First-principles data

Ni5Cu6Ga (space group P63) / DFT-r2SCAN / density 9.26 g/cm³ / energy above competing phases 37 meV/atom / cohesive energy 4.18 eV/atom / states at Fermi level 0.61 per eV per atom
ZnCu$_2$Se$_2$ (space group P-4m2, #115) / DFT-r2SCAN / magnetic moment 0.00 μB per atom
Al$_6$Au$_2$Ag (space group P-3m1, #164) / DFT-r2SCAN / volume 18.2 Å³ per atom
GaBeSiBN$_4$ (space group I-4, #82) / DFT-r2SCAN / density 4.33 g/cm³ / energy above competing phases 129 meV/atom / cohesive energy 5.64 eV/atom
MoSeBr (space group F-43m, #216) / r2SCAN+rVV10 / formation energy -0.76 eV per atom
Ru2VGa (space group Fm-3m) / DFT-r2SCAN / volume 13.3 Å³ per atom
AgCuP2N4 (space group I-4) / HSE06+D3 / calculated band gap 3.69 eV
VCr$_2$BO$_6$ (space group Pnma, #62), (121)-oriented surface / DFT-r2SCAN / surface energy 1.67 J/m²